{"compound": "ordered Cd0.25Zn0.75S0.75Se0.25", "space_group": "R3m, rhombohedral", "method": "HSE06", "calculated band gap [eV]": 2.6}